First-principles data

## beta-Ga2O3 (C2/m), Sr on Ga's site, charge +2, spin 3/2, on the Ga site with 6 O at a mean 2.00 Å, about Cs symmetry, nucleus: Ga with 4 O at 1.81 to 1.88 Å, 1.88 Å from the atom with the most spin, mean of 2 alike
DD-PBE0 on HSE06 geometries results
remark: a lower, rearranged state exists; a state with opposed spins is lower; the ground state is unsure
⁶⁹Ga quadrupolar coupling constant C<sub>Q</sub>: 23.0 MHz
net unpaired spin inside the atomic Voronoi polyhedron: -0.004 electrons